Calculated properties

Task: estimate the r2SCAN+rVV10 result for tricarbonyl(trimethylenemethane)ruthenium adsorbed on a full inhibitor layer of (dimethylamino)trimethylsilane (bound by SiMe3(NMe2) → SiC5H14N* + ½ H2; 2.0 per nm²) on clean Cu(100) (1.01 nm² supercell) (remark: not checked against measurements).
Answer: molecular E_ads, negative for exothermic adsorption -0.58 eV